formula; space group; system; theory; remark; result
Sn1 Y1 Zn1; #194; -; MS-B86bl; -; DOS within ~0.4 eV of EF 0.196 states/eV per atom
Ag2 Al4 Cu1 Ir1; #156; Au_{Ir}, 1 in every 4 substituted; r2SCAN+rVV10; -; DOS within ~0.4 eV of EF 0.202 states/eV per atom
C1b NiMnSb; -; neutral V_{Ni}, cell size N_atoms = 24; DFT (PBEsol); -; "DOS within ~0.4 eV of EF 0.361 states/eV per atom; DOS spin polarization near EF 41.24 %; net μ_spin per cell 31.94 μ_B; maximum spin magnetic moment on a single atom 3.677 μ_B"
SrAu2Ag2; I4/mmm; -; rev-vdW-DF2; -; DOS within ~0.4 eV of EF 0.340 states/eV per atom
Fe1 Ni5; #123; -; PET-OMat-S (machine-learned potential); without LO-TO splitting; highest-frequency Γ mode without LO–TO splitting 287 cm⁻¹
Ca1 Fe1 O1 Se1; #62; neutral V_{Fe}, 32-atom simulation cell, with respect to the elemental phases; r2SCAN meta-GGA; -; ΔEf 0.93 eV
Cu1 La1 Pd1 Sn2; #129; -; MACE-MPA-0 (machine-learned potential); -; V/N 22.7 A^3/atom
(0 1 0) N2 Zr3 surface; #71; t_film = 9.0 Å; r2SCAN meta-GGA; -; "average nearest-neighbor distance 2.222 Å; height difference between the highest and lowest nuclei in the film 6.893 Å; shortest interatomic distance 2.167 Å"
akimotoite (MgSiO3); R-3; In substituting for Si, 1 in 8; r2SCAN+D3(BJ)-ATM; -; ΔE_sub 6.93 eV
TaFe4Zn; F-43m; neutral Ta vacancy, 24-atom cell, from the pure elements; SevenNet-0 (machine-learned potential); -; ΔEf 2.51 eV
aluminum niobate; #13; neutral Nb_{Al}, cell size N_atoms = 48; r2SCAN meta-GGA; -; net μ_spin per cell 2 μ_B
Al7 Au1 Sr2; #99; -; optB88-vdW; -; DOS within ~0.4 eV of EF 0.293 states/eV per atom
Ag2 Mg1 S2 Si1 Te2; #5; -; DFT (PBEsol); doubtful; hole conductivity effective mass (directional harmonic mean) 0.427 m0
Ag1 Y5 Zn2; #69; neutral V_{Y} (15-fold site), cell size N_atoms = 32; r2SCAN+SOC; -; DOS within ~0.4 eV of EF 1.088 states/eV per atom
Ba4CaTe5; R-3m; (11-20) surface, 9.6 Å film; r2SCAN meta-GGA; -; ionization energy 4.26 eV
Ni2 Sn4 Zn1; #12; -; r2SCAN meta-GGA; -; V/N 19.4 A^3/atom
ordered Mg0.2Cd0.8Se; -; thin film exposing the (010) face, ~9 Å thick ({110} of the parent cubic lattice), outermost Se replaced by S; PBEsol+D3; -; ionization energy 6.03 eV
Ba2 Ca1 Mo1 O6; #12; neutral V_{Ba}, cell size N_atoms = 30; vdW-DF2; -; "calculated max. energy gap near EF 2.327 eV; calculated electronic gap between occupied and empty levels 0.000 eV"
(1 1 0) In3 Te1 surface; #62; t_film = 8.8 Å; DFT-LDA; doubtful; DOS within ~0.2 eV of EF 0.248 states/eV per atom
Ag1 O2 Pd1; #12; neutral V_{O} (3-fold site), 24-atom simulation cell, with respect to the elemental phases; HSE06 hybrid DFT; doubtful: it includes the strain energy of another functional's geometry; ΔEf 1.90 eV
Ti3Nb2Ru5; P4/mmm; (110) surface, 6.5 Å film; HSE06 hybrid DFT; doubtful: it includes the strain energy of another functional's geometry; specific surface energy 2.65 J/m2
B3 zinc oxide; -; Ni_{Zn}, 1 in every 27 substituted; HSE06 hybrid DFT; doubtful: it includes the strain energy of another functional's geometry; ΔE_sub 1.16 eV
Mg1 Rh2 Si1; #123; -; HSEsol; -; DOS within ~0.4 eV of EF 0.277 states/eV per atom
PtPd12In3; P4/mmm; neutral Pd vacancy (site 5 of 5), 32-atom cell; r2SCAN-L; -; DOS within ~0.4 eV of EF 0.914 states/eV per atom